Simulation summary

V₂FePt₃ (space group Cmmm)
functional: PET-OMat-S (machine-learned potential)
remark: not the ground state; without LO-TO splitting
highest Γ-point phonon frequency: 226 cm⁻¹